In4N2PAs (P-42m, No. 111) / DFT (PBEsol) (remark: without LO-TO splitting) / highest zone-center phonon: 441 cm⁻¹